{"compound": "a-InGaZnO₄", "system": "O atom (bonded to 2 In and 1 Ga; 3.18 Å from the defect) at an O vacancy (charge 0; the missing O was bonded to 1 In and 3 Zn; nearest metals Zn at 1.6 Å, Zn at 1.8 Å, In at 1.9 Å, Zn at 2.5 Å and Ga at 3.3 Å)", "method": "r2SCAN meta-GGA", "remark": "not checked against measurements; a learned potential made the glass; with the core hole its sign may differ", "O 1s BE shift (initial state only) vs. mean O BE of the defect-free film [eV]": -0.04, "initial-state ΔBE(O 1s) vs. the same atom without the defect [eV]": -0.07}